First-principles data

Formula  Space group  Theory  Remark  Energy of mixing from Ge2SSe and Ge2STe in the P21/m structure [meV/atom]
ordered GeS0.5Te0.25Se0.25  Pm  rVV10  doubtful: the cell and its end members may not have kept one structure  8.538